Simulation summary

With MS1, we obtain for L11 CuPt (R3̄m, No. 166) (biaxial ε∥ = +3%, (112̄0) plane) a computed energy gap of 0.00 eV.
With DFT (r2SCAN), we obtain for CaCd₂Sb₂ (P3̄m1, No. 164) a computed energy gap of 0.52 eV.
Calculations on HgTl2SnI4 (C2/m) with RS-DDH yield a computed energy gap of 2.22 eV.
With HISS, we obtain for AgAuBaSr (F4̄3m, No. 216) a computed energy gap of 0.00 eV.
Calculations on Ni₅Pd (Cmmm, No. 65) with DFT (PBEsol) yield a computed energy gap of 0.00 eV.
As measured, LaO (Fm-3m) has a band gap of 0 eV (NaCl type, metallic, no gap). Calculations on rock-salt LaO (Fm-3m) with HISS+SOC yield a computed energy gap of 0.00 eV.
With hybrid DFT (HSE06), we obtain for P₃S₃Tl₅ (Pmm2, No. 25) a computed energy gap of 0.27 eV.
Calculations on Mo2RuAl3 (P63/mmc) with revTPSS yield a computed energy gap of 0.00 eV.
Calculations on MoRhNi (P63/mmc) (on the lattice of TaRhNi) with DFT (PBEsol) yield a computed energy gap of 0.00 eV.
Calculations on Sr2Ag2HfSe5 (C2/m) with DFT (PBEsol) (remark: doubtful: the gap is so narrow that the bands may be crossed or inverted) yield a computed energy gap of 0.11 eV.
Calculations on AgGaSc (Imm2, No. 44) with r2SCAN+SOC yield a computed energy gap of 0.00 eV.
In experiments on AlNi2Zr (Fm-3m), the band gap is 0 eV (Heusler, a metal, no gap). Calculations on Heusler AlNi₂Zr with LAK yield a computed energy gap of 0.00 eV.